Task: estimate the SCAN result for Sc2MgZnAl2O8 (Imm2) (remark: doubtful: it includes the strain energy of another functional's geometry).
Answer: alloy formation enthalpy from the Imma parent compounds ScZnAlO₄ and ScMgAlO₄ -1.212 meV atom⁻¹